Simulation summary

1. Tl3Na3GeI8 [R-3m]: r²SCAN+rVV10 average Na Bader charge 0.86 e, average Tl Bader charge 0.60 e, average Ge Bader charge 0.79 e, average I Bader charge -0.65 e
2. ZnCs2SiS4 [Fddd]: r²SCAN+rVV10 average Cs Bader charge 0.84 e, average Zn Bader charge 0.91 e, average Si Bader charge 2.69 e, average S Bader charge -1.32 e
3. Pt5CoSc6 [Cmmm]: r²SCAN average Sc Bader charge 1.65 e, average Co Bader charge -0.85 e, average Pt Bader charge -1.81 e
4. Pd3ZrSr2Sb4 [P-4m2]: r²SCAN average Sr Bader charge 1.44 e, average Zr Bader charge 1.43 e, average Pd Bader charge -0.75 e, average Sb Bader charge -0.51 e
5. HfPdPtAl [F-43m]: r²SCAN average Hf Bader charge 1.85 e, average Pd Bader charge -1.18 e, average Pt Bader charge -2.21 e, average Al Bader charge 1.54 e
6. AuPdBi2O6 [P2_1/c]: r²SCAN average Bi Bader charge 1.95 e, average Pd Bader charge 1.31 e, average Au Bader charge 1.08 e, average O Bader charge -1.05 e
7. Fe4MnMo [F-43m]: r²SCAN average Mo Bader charge 0.35 e, average Mn Bader charge 0.48 e, average Fe Bader charge -0.21 e
8. NpNiRbS3 [P2_1/m]: r²SCAN+rVV10 average Rb Bader charge 0.82 e, average Ni Bader charge 0.53 e, average Np Bader charge 1.95 e, average S Bader charge -1.10 e
9. PtMgCe [P-62m]: r²SCAN average Ce Bader charge 1.35 e, average Mg Bader charge 1.39 e, average Pt Bader charge -2.74 e
10. Zn2Au3Ba2 [Cmcm]: r²SCAN average Ba Bader charge 1.30 e, average Au Bader charge -0.96 e, average Zn Bader charge 0.13 e
11. Mg3GaAs3 [Pnma]: r²SCAN average Mg Bader charge 1.64 e, average Ga Bader charge 0.61 e, average As Bader charge -1.84 e
12. RhCaBa3O6 [R-3c]: r²SCAN average Ba Bader charge 1.53 e, average Ca Bader charge 1.52 e, average Rh Bader charge 1.48 e, average O Bader charge -1.27 e
13. AlZn3Sc2 [Fmmm]: r²SCAN average Sc Bader charge 1.46 e, average Zn Bader charge -1.02 e, average Al Bader charge 0.14 e
14. C14H8ClCrHgNO3 [P2_1]: r²SCAN+rVV10 average N Bader charge -1.31 e, average H Bader charge 0.09 e, average Cr Bader charge 1.19 e, average Hg Bader charge 0.72 e, average C Bader charge 0.21 e, average O Bader charge -1.24 e
15. SnRb2S3 [C2/m]: r²SCAN+rVV10 average Rb Bader charge 0.83 e, average Sn Bader charge 1.55 e, average S Bader charge -1.07 e
16. Sr2Ir3Ge [R-3m]: r²SCAN average Sr Bader charge 1.31 e, average Ir Bader charge -0.89 e, average Ge Bader charge 0.06 e